| Compound | Case | Theory | Remark | Ru 3d core-level shift relative to the free RuO4 molecule (solid BE from E_F, molecular BE from E_vac) [eV] | Ru 3d core-level shift relative to the mean binding energy inside the electrode [eV] |
|---|---|---|---|---|---|
| amorphous Al2O3 between Ru(0001) electrodes | Ru atom (bonded to 9 Ru at 2.54 to 2.78 Å and 2 Al at 2.61 to 3.08 Å; in the electrode's outer plane) in a stack | r2SCAN ΔSCF | atoms' shifts narrowly missed their lab check; one small model of the interface; the stack has a lower, rebuilt form | -15.57 | -0.43 |